Computed values

Within r2SCANh, double perovskite Na2TiTeO6 is found to have a heat of formation of -2.1 eV atom⁻¹.

TiVH4 (No. 123) was studied in r²SCAN, where its heat of formation equals -0.4 eV atom⁻¹.

Within r2SCAN+rVV10, NiMnSe3 (No. 14) is found to have a heat of formation of -0.4 eV atom⁻¹.

CsCrBr2Cl (No. 60) was studied in r2SCAN+rVV10, where its heat of formation equals -1.6 eV atom⁻¹.

Within r2SCAN+rVV10, PaHfS4 (No. 12) is found to have a heat of formation of -1.8 eV atom⁻¹.

Within GGA-PBE, SbAsO4 (No. 11) is found to have a heat of formation of -1.2 eV atom⁻¹.

Within r2SCAN+rVV10, CuHgPS4 (No. 82) is found to have a heat of formation of -0.3 eV atom⁻¹.

Within r²SCAN, BaPd2As2 (No. 12) is found to have a heat of formation of -0.8 eV atom⁻¹.

HgAl2Te4 (I-4) was studied in r2SCAN+rVV10, where its heat of formation equals -0.5 eV atom⁻¹.

SrSm2BeO5 (No. 17) was studied in HSE06, where its heat of formation equals -3.2 eV atom⁻¹.

Within r2SCAN+U, Na4FeO5 (No. 79) is found to have a heat of formation of -1.4 eV atom⁻¹.

B2 MnRh was studied in r²SCAN, where its heat of formation equals -0.4 eV atom⁻¹.

RbNaP2O6 (No. 5) was studied in r²SCAN, where its heat of formation equals -2.4 eV atom⁻¹.

Within r2SCAN+U+rVV10, MnPtI6 (No. 148) is found to have a heat of formation of -0.3 eV atom⁻¹.

Within r²SCAN, Pt3AgZn4 (No. 139) is found to have a heat of formation of -0.5 eV atom⁻¹.

Pd2IrSb (No. 225) was studied in r²SCAN, where its heat of formation equals 0.1 eV atom⁻¹.